Calculated properties

At the LAK + Landauer transport level, the asymmetric 43.1° grain boundary (3 -15 5)/(13 -9 3) (Σ37) in CsCl-type NiAl (remark: the same calculation in r2SCAN missed its lab check on pure metals' clean boundaries) shows a specific resistance of 0.991 fΩ m², a ⟨R⟩ for electrons impinging from the (3 -15 5) grain of 49.6 %, a ⟨R⟩ for electrons impinging from the (13 -9 3) grain of 51.1 % and a Landauer conductance per unit area of 0.5079 ×10¹⁵ S/m².

According to PBE0-D3(BJ)//ωB97X-D3(BJ), dissociative electron capture by gaseous TiF₂Cl₂ to give TiF₂Cl⁻ and atomic chlorine (remark: not checked against measurements; a ground state's spin is unsure) has a thermochemical reaction threshold ΔE(0 K) of 2.50 eV.

According to DFT-r2SCAN, RuAl [Pm-3m] (in hydrostatic tension) (remark: run without spin, though a magnetic state lies lower at the highest stress; past the first instability in r2SCAN) has a lowest phonon frequency on a small supercell's q-grid at mean linear strain ε = 12% (zone-centre acoustic modes omitted, negative for an unstable mode) of -0.59 THz.

At the r2SCAN+rVV10 level, rock salt Ga0.75Sc0.25N with La on 8.33% of the cation sites (stress-free, one quasi-random Ga32Sc12La4N48 cell) shows an effective number of nearest neighbors of Ga of 4.4, a mean Ga bond length of 2.044 Å, an effective number of nearest neighbors of Sc of 5.3, a mean Sc bond length of 2.208 Å, an effective number of nearest neighbors of La of 5.5 and a mean La bond length of 2.463 Å.

According to optB88-vdW//r2SCAN+rVV10, the reaction O-H* + HfCl4 → O-HfCl3* + HCl on β-phase Si₃N₄(0001) covered by 6.0 OH and 6.0 NH per nm² (1.50 nm² cell) (remark: not checked against measurements; the slab has a lower form) has a reaction energy with the products still adsorbed, referenced to the separated reactants of -0.17 eV, a net reaction energy with reactants and products at infinite separation of 0.24 eV, an E(separated products) − E(separated reactants), with the surface annealed of -0.20 eV and a product desorption energy of 0.41 eV.

According to PBEsol ΔSCF on r2SCAN+rVV10 geometries, a Zr atom (in C4H13N2OZr; bonded to 2 N and O, and to 2 O of the surface) of the adsorbed product of the step O-Zr(NMe2)3* + H2O → O-Zr(NMe2)2(OH)* + HNMe2 (earlier: Zr(NMe2)4 binds at O-H and loses NMe2 as HNMe2) on hydroxyl-covered monoclinic ZrO₂(-111) with a bridging OH density of 4.5 × 10¹⁴ cm⁻² (coverage 0.75 per nm²) (remark: not checked against measurements; the product may have lower forms; less sure for a transition metal in a compound) has a core-level Zr 3d5/2 binding-energy shift (relative to Zr bonded to 4 N in gaseous Zr(NMe2)4) of 0.36 eV.

According to RPBE//r2SCAN+rVV10, the reaction Br(g) → Br(surface) on Ag(100) surface carrying 0.8 adsorbed bromine atoms per nm², with no termination before adsorption (1.33 nm² cell) (remark: r2SCAN+rVV10 missed its lab check) has an average ΔE of reaction over the coverage range from zero to the present coverage of -2.40 eV.

At the DFT-r2SCAN level, V_O containing one H in amorphous In_1Ga_1Zn_4O_x (charge +1, with H bonded to Ga at 1.64 Å, Zn at 1.83 Å, and 2.80 Å from the nearest O) (remark: a learned potential made the glass; this method's wavenumbers just missed their lab check) shows a highest H vibrational frequency in the harmonic approximation of 1618 cm⁻¹ and a H Bader charge of -0.46 e.